When a (11-20)-oriented Al<sub>3</sub>Pd<sub>2</sub> surface (P-3m1) (D5₁₃, relaxed 1×1 cell, 16.9 Å slab, Pd-Al terminated on both surfaces, cut plane between layers 2.11 Å apart, Al located 0.08 Å under the topmost atom) is calculated with r2SCAN, the outward displacement from the ideal bulk position is -0.07 Å, the lateral atomic relaxation from the bulk-truncated position is 0.07 Å, the Bader effective charge Q is 1.38 e and the d<sub>min</sub>(Al-Pd) is 2.548 Å.
We ran HSE06-D3(BJ)//r2SCAN+rVV10 on the etch step HBr(g) → Br (on 1 Zr) + H (on 1 O), with the surface's Zr-F and Zr-F formed, and O-Zr and Zr-F parted (HBr splitting its H-Br bond, starting over Zr and O) on fluorinated monoclinic ZrO<sub>2</sub>(-111), with 18.0 F per nm² (1.33 nm² surface cell) (remark: the saddle covers only a later part of the step; the surface is metastable, as it has a lower form) and found that its calculated band gap of the thin slab at the transition state, including surface states is 4.37 eV.
When an isolated Ru adatom at the B-type step of Ru(0001), triangular microfacet, with every third step-edge site occupied by Si is calculated with transition-state theory on r2SCAN+rVV10 with PBEsol's prefactor (remark: this method missed its lab check on barriers; the program warned about an electronic state; functionals disagree on its spin; the slab's magnetism may be an artefact; the added element's arrangement is assumed; the prefactor is assumed, and may be tenfold off), the frequency per pathway of exchange descent at the step edge at 25 °C is 1.1e+09 s⁻¹, the frequency per pathway of exchange descent at the step edge at 100 °C is 5.5e+09 s⁻¹, the frequency per pathway of exchange descent at the step edge at 250 °C is 3.5e+10 s⁻¹ and the frequency per pathway of exchange descent at the step edge at 400 °C is 9.7e+10 s⁻¹.
When the elementary step CCCHCCC* → CCHCC* + C2* over the Al/Ir termination of IrAl(110) after deposition of 15.6 Al atoms per nm² (surface cell area 1.02 nm²) is calculated with r2SCAN+rVV10//rev-vdW-DF2 (remark: not checked against measurements; the surface itself rearranges; an adsorbed state may be short-lived), the reaction energy E<sub>rxn</sub>, non-interacting separate adsorbates is -0.01 eV.
When *RhF<sub>6</sub> → *RhF<sub>5</sub> + *F on NH*-precovered Rh(111), 6.0 NH* nm⁻² (surface cell area 1.01 nm²) is calculated with harmonic transition-state theory on r2SCAN+rVV10//rev-vdW-DF2 (remark: the same calculation in rev-vdW-DF2 missed its lab check on clean surfaces' barriers; the layer rearranges into a higher form than its reference, and a lower one may exist; any barrier to entering the layer is left out; the slab's lower magnetic state isn't used; may be too fast, as any rise to the separated fragments isn't counted), the log10 γ (reaction probability per gas-phase collision with the surface, no blocking by the layer, 300 °C) is 0.0.
When perovskite BaTiO3 with 2 Na for Ba and 1 O vacancy in 8 formula units (lowest arrangement found, stress-free, space group Pm, pseudocubic axes a ≤ b ≤ c) is calculated with r2SCAN+rVV10 (remark: not checked against measurements; the cell is polar, so this may be a frozen ferroelectric's response; includes local shifts around the defects), the ionic polarisation (point-charge model, formal valences) is 24.7 μC cm⁻².
We ran r2SCAN with HSE06 band edges on the Ba<sub>Nb</sub> defect in rhombohedral LiNbO<sub>3</sub> (R3c) (chemical potentials referenced to the elemental phases) (remark: not converged with the cell's size; not checked against measurements) and found that its formation energy (E<sub>F</sub> = E<sub>g</sub>/2) is 6.65 eV and its lowest-formation-energy charge state at midgap is -3 e.
We ran ωB97M(2) with measured sublimation enthalpies on the reaction Ir(CH2CHCH2)3(g) + 21/2 chd(g) → Ir(s) + 21/2 C6H6(g) + 9 CH4(g) (chd: 1,3-cyclohexadiene) (remark: the same calculation in ωB97M-V missed its lab check) and found that its enthalpy of reaction at 298 K is -11.81 eV.
We ran r2SCAN with half a core hole on an O atom (neighbours Ga at 1.85 Å (which has 4 O), Zn at 1.92 Å (4 O), Zn at 2.04 Å (5 O)) in amorphous Ga-Zn-O with Ga:Zn = 1:1 (defect-free, melt-quenched sample 2, broadened by 1 eV, energy scale aligned to the experimental peak of ZnO) (remark: such values missed their lab check; a learned potential made the glass) and found that its onset energy of the oxygen K-edge NEXAFS spectrum at the 0.25 Mb level is 531.95 eV, its center of gravity of the O K-edge absorption from 528 to 548 eV is 538.83 eV, its X-ray absorption peak energy E<sub>p</sub> (O K edge, 1st of 2 peaks) is 535.9 eV and its hν at the 2nd of 2 O K-edge absorption maxima is 541.9 eV.
When an O atom (bonded to 2 Si at 1.61 Å with an angle of 137°; 5.3 Å from the defect's centre; 6.5 Å into the amorphous SiO2 from the interface) at an O vacancy (charge 0; 1.8 Å into the amorphous SiO2 from the interface) in a stack of amorphous SiO<sub>2</sub> on single-layer MoS<sub>2</sub> is calculated with PBEsol ΔSCF on HSE06+D3(BJ) geometries (remark: atoms' shifts narrowly missed their lab check; one small model of the interface), the O 1s core-level shift with respect to the mean binding energy in the interior of a-SiO<sub>2</sub> without the defect is 0.05 eV, the O 1s core-level shift in the initial-state approximation, relative to the average for atoms inside the amorphous SiO<sub>2</sub> in the absence of the defect is 0.03 eV and the O 1s binding energy shift arising from final-state effects, relative to the average line inside the amorphous SiO<sub>2</sub> in the absence of the defect is 0.02 eV.
We ran TASK on a •N≡Al3 dangling bond with the N replaced by Se, near the interface of Al<sub>2</sub>O<sub>3</sub> on Al<sub>0.25</sub>Ga<sub>0.75</sub>N(0001) (in the Al<sub>0.25</sub>Ga<sub>0.75</sub>N, 1.3 Å away from interface 2 with Al<sub>2</sub>O<sub>3</sub>, nitrogen face (000-1)) (remark: one site in one model; shallow levels aren't counted; the carrier is trapped on other atoms nearby) and found that its q(E<sub>F</sub> = E<sub>VBM</sub>), Al<sub>0.25</sub>Ga<sub>0.75</sub>N is 1 e and its q (E<sub>F</sub> at Al<sub>0.25</sub>Ga<sub>0.75</sub>N CBM) is 0.00 e.
We ran r2SCAN on an ordered alloy formed by replacing 1 out of every 16 Mo atoms with Si in Mo (Im-3m) (uncharged Mo<sub>15</sub>Si ordered cell, symmetry Pm-3m, pulled along [100] under uniaxial stress) and found that its elastic strain energy per atom under a tensile strain of 1% is 1.7 meV per atom, its elastic strain energy per atom under a tensile strain of 2.5% is 10.1 meV per atom, its elastic strain energy per atom under a tensile strain of 5% is 38.0 meV per atom, its elastic strain energy per atom under a tensile strain of 7.5% is 80.1 meV per atom, its elastic strain energy per atom under a tensile strain of 10% is 132.3 meV per atom and its elastic strain energy per atom under a tensile strain of 12.5% is 190.2 meV per atom.